Formula  Space group  System  Theory  Remark  Result
InP  F-43m  C migration by the interstitial mechanism, zinc-blende, charge 0, unpaired electrons: 2  HSE06  If the spin changes on the way, to 0 unpaired electrons, the barrier in r2SCAN could be as low as 1.05 eV; If the spin changes on the way, to 0 unpaired electrons, the barrier in HSE06 could be as low as 1.12 eV  migration barrier for 3D diffusion 1.32 eV
monoclinic hafnium dioxide  -  diffusion of oxygen-site nitrogen via oxygen vacancies, q = -1  HSE06  this method missed its lab check  ΔE_m ([0 1 0] direction) 3.42 eV
GaN  -  In migration by the interstitial mechanism, wurtzite, charge +1  RPA+ on HSE06's orbitals  In r2SCAN a form with the displaced host atom further from the guest, or the host further rearranged, lies up to 0.2 eV below the lowest compact form; this method missed its lab check  E_m in the (0 0 1) plane 1.54 eV
Al5Mo  P6322  aluminum vacancy migration, path: the easiest  r2SCAN on a learned potential's paths  -  migration barrier E_m 0.63 eV
ordered zinc-blende SiGe  -  diffusion of interstitial tin, q = +2  HSE06  In r2SCAN, at the highest saddle, a mostly empty level lies below the host's valence edge, so the defect may not quite hold this charge there; At the highest saddle the closed shell isn't the lowest electronic state  activation energy for 3D migration 1.72 eV
diamond-cubic silicon  -  diffusion of interstitial potassium, q = +1  RPA+ on r2SCAN's orbitals  -  activation energy for 3D migration 1.51 eV
Y2O3  -  Cl migration by the interstitial mechanism, bixbyite, charge -1  HSE06  this method missed its lab check  activation energy for 3D migration 1.97 eV
monoclinic zirconium oxide  -  diffusion of interstitial boron, q = +3  r²SCAN  -  barrier to migration in the [0 0 1] direction 0.60 eV; upper limit on E_mig for (1 0 0) in-plane diffusion 1.10 eV; upper-bound estimate of the three-dimensional migration energy barrier 3.06 eV
CsCl-type cesium bromide  -  bromine vacancy migration, q = +1  r²SCAN  not checked against measurements  single-hop diffusion barrier at the shortest hop distance of 4.33 Å 0.35 eV
zinc-blende ZnSe  -  diffusion of selenium-site sulfur via selenium vacancies, q = +2  HSE06  -  migration barrier for 3D diffusion 1.76 eV; highest transition-state energy among solute hops 1.76 eV
Ge  -  Ar migration by the interstitial mechanism, diamond-cubic, charge 0  RPA+ on HSE06's orbitals  The program warned of gap_may_close  activation energy for 3D migration 1.31 eV
TiO2  -  Cl migration by the vacancy mechanism, anatase, on O's site, paired with a vacancy of O, charge +3  RPA+ on HSE06's orbitals  The r2SCAN search in 96 sites also met a path whose top is at only about 1.5 eV; this method missed its lab check  activation energy for 3D migration 1.79 eV